Crystal & System & Functional & Remark & Result \\
\hline
gadolinium-doped HfO$_2$, monoclinic P21/c polymorph, 12.5% cation-site substitution, 3.12% of O sites vacant as compensation & +2% biaxial strain relative to the polar phase's (111) plane, lowest-energy orientation for this phase, one Hf$_{28}$Gd$_4$O$_{62}$ SQS cell & PBEsol & not checked against measurements & ⟨ε^S⟩, static relative permittivity 19.1; static relative permittivity perpendicular to the film plane, strain held fixed, long axis inclined about 55° and twofold axis about 55° to the normal, the normal within the obtuse monoclinic angle 19.5; ε$_∞$ (mean) 4.98; smallest principal value of ε$_r$^S (static) 16.4; intermediate principal component of the static permittivity tensor (clamped) 19.8; maximum principal value of the clamped static dielectric tensor (constant strain) 21.0 \\
hydroxylated α-cristobalite SiO$_2$(101) with 4.9 single silanols per nm² & reaction O-SiH(NMe2)2* + N2O → O-Si(NMe2)2(OH)* + N2 (oxidant's insertion; following O-H* + SiH(NMe2)3 → O-SiH(NMe2)2* + HNMe2; the grafted Si is bonded to one O of the surface), 1.63 nm² slab cell & transition-state theory on HSE06-D3(BJ)//r2SCAN+rVV10 & not checked against measurements & log10 k$_{ads}$→TS (k in s⁻¹) at 300 °C -6.3; log10 k$_{ads}$→TS (k in s⁻¹) at 400 °C -3.4 \\
AlH2(N(CH3)2) adsorbed on Al-terminated Al3Ti(110) & - & detailed balance with unit sticking on RPBE//rev-vdW-DF2 & the same calculation in rev-vdW-DF2 missed its lab check on binding energies; some starts fell apart, so it may be short-lived & log10 of the rate constant for desorption in s⁻¹ at 200 °C 3.6; log10 of the rate constant for desorption in s⁻¹ at 300 °C 6.1; log10 of the rate constant for desorption in s⁻¹ at 400 °C 7.8 \\
chlorine-passivated Si(100)-2×1 surface with a single Cl on every dimer atom & surface Cl atom (bonded to Al of the adsorbate; 2.5 Å above the adsorbate-free surface's top heavy atom) beside reacted AlMe2(OiPr) (split into C4H10AlClO (with Cl from the slab, with no bond to the surface) and CH3 (on Si)), adsorbate coverage of 0.85 per nm² & HSE06 ΔSCF on r2SCAN+rVV10 geometries & its lab check passed, but had no case like this; other products may be lower & Cl 2p3/2 BE (vs. E$_{vac}$ of the adsorbate-free surface, one-point calibration to experiment) 204.35 eV \\
an isolated pair of neutral Be and Sc atoms & lowest electronic state found, head-on collision, by centre-of-mass energy & scalar-relativistic MP2 & not checked against measurements & minimum approach distance at an energy of 30 eV 0.950 Å; minimum approach distance at an energy of 100 eV 0.692 Å; minimum approach distance at an energy of 300 eV 0.460 Å; minimum approach distance at an energy of 1000 eV 0.2815 Å; minimum approach distance at an energy of 3000 eV 0.1595 Å \\
the reaction Sc(MeCp)3* + H* → Sc(MeCp)2* + MeCpH* on Al/Sc-terminated Al3Sc(111) & MeCpH: 1-methylcyclopentadiene & optB88-vdW//rev-vdW-DF2 & the same calculation in rev-vdW-DF2 missed its lab check; the saddle is only one stage's, and another may be higher; DFT didn't follow the whole path & energy barrier measured from the isolated adsorbed reactants 1.37 eV \\
uncovered (111) face of Y$_2$O$_3$ in its bixbyite form & Mo atom (in ClMoO2; bonded to 2 O and Cl, and to 2 O of the surface) of reacted MoO2Cl2 (split into ClMoO2 (on O and Y) and Cl (on Y)), adsorbate coverage of 0.52 per nm² & r2SCAN on r2SCAN+rVV10 geometries & other products may be lower; less sure, as electrons probably drifted into a level that the hole pulls down & Bader charge on Mo in the core-hole state, including the charge of the hole 2.26 e; extra electrons in the adsorbate's Bader volumes with the core hole relative to the ground state (overestimate of charge transfer) 0.71 \\
adsorption of HF on fluorinated anatase TiO$_2$(101) bearing 5.2 terminal and 5.2 bridging F per nm² & associative (non-dissociative) adsorption at 0.86 nm⁻² & RPBE-D3//r2SCAN+rVV10 & not checked against measurements & electronic adsorption energy ΔE$_{ads}$, exothermic negative -0.18 eV \\